DFT results

According to PBEsol, a (10-10) film of Mg3Ir2PdIn3 (about 13 Å thick (on the ordered crystal's own axes), with Hg for the outermost In) has a ⟨d_NN⟩ of 2.703 Å, a vertical height h between the lowest and highest atoms of 11.60 Å and a shortest interatomic distance between a substituted site and the remainder of the film of 2.726 Å.
According to HSE06, the (001) surface of NaAlSe2 (C2/m) (5.6 Å film) has a ⟨d_NN⟩ of 2.435 Å, a film thickness t from the outermost nuclear positions of 4.359 Å and a minimum atomic pair distance r_min of 2.203 Å.
At the r²SCAN level, the (0001) surface of IrAl3 (P63/mmc) (15.5 Å film) shows a ⟨d_NN⟩ of 2.503 Å, a film thickness t from the outermost nuclear positions of 14.11 Å and a minimum atomic pair distance r_min of 2.466 Å.
At the r²SCAN level, the (11-20) face of ordered BaAgAs0.5Sb0.5 (P-6m2, No. 187) (slab thickness = 9.4 Å) shows a ⟨d_NN⟩ of 2.852 Å, a film thickness t from the outermost nuclear positions of 7.529 Å and a minimum atomic pair distance r_min of 2.566 Å.
According to r²SCAN, the (10-10) face of AuInNi2 (P6mm, No. 183) (slab thickness = 14.6 Å) has a ⟨d_NN⟩ of 2.520 Å, a film thickness t from the outermost nuclear positions of 13.14 Å and a minimum atomic pair distance r_min of 2.392 Å.
At the r²SCAN level, the (11-20) face of InSe2V (P-6m2, No. 187) (slab thickness = 9.8 Å) shows a ⟨d_NN⟩ of 2.559 Å, a film thickness t from the outermost nuclear positions of 8.805 Å and a minimum atomic pair distance r_min of 2.338 Å.
According to PBEsol, the (010) face of AsAuTe (Cm, No. 8) (slab thickness = 6.0 Å) has a ⟨d_NN⟩ of 2.561 Å, a film thickness t from the outermost nuclear positions of 3.928 Å and a minimum atomic pair distance r_min of 2.470 Å.
According to PBEsol, the (001) face of Co2Mn3 (C2/m, No. 12) (slab thickness = 11.6 Å) (remark: doubtful) has a ⟨d_NN⟩ of 2.378 Å, a film thickness t from the outermost nuclear positions of 10.76 Å and a minimum atomic pair distance r_min of 2.319 Å.
According to r²SCAN, the (100) face of CInZr3 (C2/m, No. 12) (slab thickness = 9.7 Å) has a ⟨d_NN⟩ of 2.397 Å, a film thickness t from the outermost nuclear positions of 7.568 Å and a minimum atomic pair distance r_min of 2.175 Å.
According to r²SCAN, a sheet of Bi2Sb2Te3Se3 has a ⟨d_NN⟩ of 2.900 Å, a vertical height h between the lowest and highest atoms of 7.646 Å, a lattice constant a of 4.220 Å, a cell length b of 7.279 Å, an average distance from Te to its 3 nearest neighbors of 3.060 Å and an average distance from Se to its 3 nearest neighbors of 2.912 Å.
At the r²SCAN level, the (11-20) face of Hf2InN (R3m, No. 160) (slab thickness = 8.0 Å) shows a ⟨d_NN⟩ of 2.360 Å, a film thickness t from the outermost nuclear positions of 6.431 Å and a minimum atomic pair distance r_min of 2.061 Å.
According to r²SCAN, the (010) surface of Ag2Cr2SiS6 (C2/m) (10.2 Å film) (remark: not the ground state) has a ⟨d_NN⟩ of 2.320 Å, a film thickness t from the outermost nuclear positions of 8.586 Å and a minimum atomic pair distance r_min of 2.264 Å.
According to r²SCAN, the (100) surface of Ta2PtPd4 (C2/m) (4.4 Å film) has a ⟨d_NN⟩ of 2.630 Å, a film thickness t from the outermost nuclear positions of 3.604 Å and a minimum atomic pair distance r_min of 2.604 Å.
According to r²SCAN, the (010) face of HfPdSi (P2_1/m, No. 11) (slab thickness = 5.8 Å) has a ⟨d_NN⟩ of 2.534 Å, a film thickness t from the outermost nuclear positions of 4.181 Å and a minimum atomic pair distance r_min of 2.407 Å.
According to r²SCAN, the (001) face of B1 tantalum carbide (slab thickness = 11.1 Å) has a ⟨d_NN⟩ of 2.183 Å, a film thickness t from the outermost nuclear positions of 9.081 Å and a minimum atomic pair distance r_min of 2.104 Å.
At the r²SCAN level, the (100) face of GeZr2 (P4/nmm, No. 129) (slab thickness = 9.8 Å) shows a ⟨d_NN⟩ of 2.803 Å, a film thickness t from the outermost nuclear positions of 8.367 Å and a minimum atomic pair distance r_min of 2.725 Å.
According to r²SCAN, the (001) face of GaMg8 (I4/mmm, No. 139) (slab thickness = 4.4 Å) has a ⟨d_NN⟩ of 2.890 Å, a film thickness t from the outermost nuclear positions of 2.453 Å and a minimum atomic pair distance r_min of 2.797 Å.
At the r²SCAN level, the (100) surface of CaMgP (I4/mmm) (6.1 Å film) shows a ⟨d_NN⟩ of 2.813 Å, a film thickness t from the outermost nuclear positions of 4.808 Å and a minimum atomic pair distance r_min of 2.665 Å.
According to r²SCAN, the (100) surface of KLiZnTe2 (I-4m2) (4.3 Å film) has a ⟨d_NN⟩ of 2.753 Å, a film thickness t from the outermost nuclear positions of 4.988 Å and a minimum atomic pair distance r_min of 2.540 Å.
According to r²SCAN, the (110) face of Ir4Rh5 (I4/mmm, No. 139) (slab thickness = 11.4 Å) has a ⟨d_NN⟩ of 2.641 Å, a film thickness t from the outermost nuclear positions of 9.450 Å and a minimum atomic pair distance r_min of 2.613 Å.
According to r²SCAN, the (11-20) face of As3Cd4Na (R-3m, No. 166) (slab thickness = 11.1 Å) has a ⟨d_NN⟩ of 2.712 Å, a film thickness t from the outermost nuclear positions of 9.549 Å and a minimum atomic pair distance r_min of 2.590 Å.
At the PBEsol level, the (100) face of praseodymium oxytelluride (I4/mmm, No. 139) (slab thickness = 5.9 Å) shows a ⟨d_NN⟩ of 2.429 Å, a film thickness t from the outermost nuclear positions of 3.929 Å and a minimum atomic pair distance r_min of 2.169 Å.
According to HSE06, the (100) face of ordered Cd0.5Hg0.5S (P-4m2, No. 115) (slab thickness = 18.6 Å) has a ⟨d_NN⟩ of 2.519 Å, a film thickness t from the outermost nuclear positions of 17.03 Å and a minimum atomic pair distance r_min of 2.459 Å.
At the PBEsol level, the (001) surface of Ti6MoCo5 (Immm) (12.6 Å film) shows a ⟨d_NN⟩ of 2.481 Å, a film thickness t from the outermost nuclear positions of 10.58 Å and a minimum atomic pair distance r_min of 2.350 Å.